Computed values

With ωB97X-D3(BJ), we obtain for the saddle point for the gas-phase GeCl4 + CH3OH → GeCl3OCH3 + HCl protonolysis reaction (singlet PES) a bond-forming H···Cl distance of 1.62 Å and a Mayer's bond order for the nascent hydrogen-chlorine bond of 0.46.
Calculations on L12 scandium trialuminide with rev-vdW-DF2 (remark: not checked against measurements) yield a harmonic formation free energy at 200 °C of -0.450 eV atom⁻¹, a harmonic formation free energy at 300 °C of -0.445 eV atom⁻¹ and a harmonic formation free energy at 400 °C of -0.439 eV atom⁻¹.
With PBEsol ΔSCF on r²SCAN geometries, we obtain for Mg on Si's site next to a vacancy of O in α-quartz SiO2 (P3221) (charge 0, atom: Mg with 3 O at 1.82 to 1.84 Å, part of the defect) (remark: such values missed their lab check, which had only other elements; an unsure alignment; the frozen core may make Mg's shifts 10 to 20% too large) a Mg 2p core-level shift with respect to Mg_Si in the -2 charge state of 2.90 eV.
With r²SCAN+rVV10, we obtain for the ZrCl4/NiSi(010) adsorption system, bare substrate, Pnma axes with b < a and b < c (adsorbed without dissociation, 0.89/nm²) (remark: the thin slab distorts; the surface is metastable, as it has a lower form; a bond of the surface opens) a Bader charge on the adsorbate (net, positive for electron loss) of -0.50 e and an adsorption-induced work function change of 0.20 eV.
With DFT (PBEsol), we obtain for wz-GaN with a cation-site Gd concentration of 33.3% ((0001)-oriented film at -2% biaxial strain, single Ga32Gd16N48 special quasirandom structure, monodomain) (remark: the same calculation in r2SCAN+rVV10 missed its lab check) a piezoelectric charge constant d33,f of a clamped film, perpendicular to the film plane of 4.24 pm/V.
Calculations on the formation of OsO2(CH3O)(OH) from OsO4 and CH4 via gas-phase addition with ωB97X-D3(BJ) yield a r_H–C (broken bond, product geometry) of 3.47 Å, a Mayer bond index for the cleaved H-C bond in the product of 0.00, a length of the newly formed H–O bond in the product of 0.98 Å, a Mayer's bond order for the new hydrogen-oxygen bond in the reaction product of 0.95, a length of the newly formed C–O bond in the product of 1.43 Å and a Mayer's bond order for the new carbon-oxygen bond in the reaction product of 0.91.
Calculations on adsorbed Mo(HBr)(NH)Br3 on β-phase Mo2N(001) with a mixed Mo–N termination with rev-vdW-DF2 (remark: this method missed its lab check) yield a formation energy referenced to solid Mo and gas-phase HBr, NH3 and H2 of -6.18 eV.
Calculations on a Zn atom (bonded to 3 O; to 4 O without the defect; 2.55 Å from the defect) at an O vacancy holding two H (charge +2; as one H on metal and a hydroxyl; the missing O was bonded to 2 Ga and 1 Zn; nearest metals Ga at 1.8 Å, Ga at 1.9 Å, Zn at 2.5 Å, Zn at 3.9 Å and Ga at 3.9 Å) in InGaZnO4 (amorphous) with HSE06 on r²SCAN geometries (remark: such values missed their lab check; a learned potential made the glass) yield a ⁶⁷Zn quadrupolar coupling constant C_Q of -54.1 MHz.
Calculations on the reaction [C4H7O]* + Hf(MeCp)2Me(OMe) → Me* + [C4H7O]Hf(MeCp)2(OMe)* (Hf(MeCp)2Me(OMe) = methoxo(methyl)bis(methylcyclopentadienyl)hafnium) at a full inhibitor layer of butanal (bound by butanal → C4H7O* + ½ H2; 3.8 per nm²), less one molecule per cell, on clean Ru(0001) surface (in-plane cell area 1.57 nm²) with rev-vdW-DF2//r²SCAN+rVV10 (remark: not checked against measurements; an unconfirmed saddle) yield an E_TS relative to the separated reactants of -0.07 eV and an energy barrier with respect to the adsorbed state of 0.85 eV.
Calculations on the gas-phase dissociative electron attachment e⁻ + α-terpinene → C7H9⁻ (SMILES CC1=CC=[C]CC1) + iPr (parent molecule: 1-isopropyl-4-methyl-1,3-cyclohexadiene) with PBE0-D3(BJ)//ωB97X-D3(BJ) (remark: not checked against measurements) yield a thermochemical threshold at 0 K of 3.31 eV.
With HISS, we obtain for V(O) in polar orthorhombic hafnium oxide (Pca21) (on O bonded to 4 Hf at 2.18 Å on average, magnetization 0 μB per cell at charge 0 and 1 μB per cell at charge -1) an offset ΔQ of the potential energy curve minima for charge states 0 and -1 of 2.68 amu^½ Å and a ΔR_max between charge states 0 and -1 of 0.15 Å.
With RPA@PBEsol//r²SCAN+rVV10, we obtain for HfCl4 over fluorinated β-Ga2O3(010) bearing F at 2.9 nm⁻² in terminal and 8.7 nm⁻² in bridging sites (adsorbed without dissociation, 0.73/nm²) (remark: not checked against measurements; the surface is metastable, as it has a lower form; at best metastable, as a reacted form is lower in r2SCAN+rVV10; a bond of the surface opens) an adsorption energy, negative when adsorption is favourable of -1.87 eV.
With r²SCAN-D4//ωB97X-D3(BJ), we obtain for the gas-phase dissociative ionization e⁻ + AsH2(NH2) → AsH2⁺ + NH2 + 2 e⁻ (remark: not checked against measurements) a thermochemical threshold at 0 K of 12.17 eV.
Calculations on the H3PO4-mediated splitting of the Sn–O bond in the Sn(OH)3-OSi(OH)3 cluster model of tin silicate in aqueous media (1 M etchant, 3 more waters treated explicitly, bond from the metal to the incoming group forms first) with ωB97M-V/C-PCM//B3LYP-D4 (remark: this method missed its lab check; includes the metal's uptake of water; the metal may hold too few waters; forms with a further bridge, which can be much lower, were left out) yield a ΔG(separated reactants → reactant complex) at 25 °C of -21.8 kJ/mol, a relative Gibbs energy of TS1 (Sn-O formation, 25 °C, separated reactants taken as zero) of 7.7 kJ/mol, a free energy of intermediate 1 (bond not yet cleaved, new ligand other than water bound to the metal) at 25 °C with respect to the separated reactants of -71.6 kJ/mol, a Gibbs free energy of TS2 (2 H transfers) relative to the separated reactants at 25 °C of -51.7 kJ/mol, a relative Gibbs energy ΔG of INT2 (bond uncleaved, incoming non-water group bound to the metal, 25 °C, separated reactants as zero) of -57.8 kJ/mol and a free energy of the product complex with respect to the isolated reactants at 25 °C of -63.8 kJ/mol.
Calculations on a 5-layer stack of WS2 in AbA CaC BcB CbC BcB stacking (registry given bottom first, anions in caps) with optB86b-vdW (remark: not checked against measurements) yield a lattice const. (fixed to the 1L value) of 3.168 Å, a binding energy per interface between layers of 25.25 meV/Å^2, an electrostatic potential jump from the vacuum below to the vacuum above of 115.2 mV and a vertical 2D polarization (up is positive) of 1.020 pC/m.
With transition-state theory on ωB97M-V//r²SCAN+rVV10, we obtain for the ligand transfer F* + TiCl4 → Cl* + TiFCl3, which hands Cl to a top Al atom (originally bonded to 5 F) on α-AlF3 (11-20) surface (1.39 nm² slab cell) (remark: r2SCAN+rVV10 missed its lab check on barriers; a higher saddle may lie on the way; a ligand has nearly transferred in the adsorbed state; a lower path may exist; the products lie above the transition state) a log10 of the kinetic constant in s⁻¹ for the adsorbed molecule passing over the barrier at 150 °C of 7.1, a log10 of the kinetic constant in s⁻¹ for the adsorbed molecule passing over the barrier at 250 °C of 8.0 and a log10 of the kinetic constant in s⁻¹ for the adsorbed molecule passing over the barrier at 350 °C of 8.6.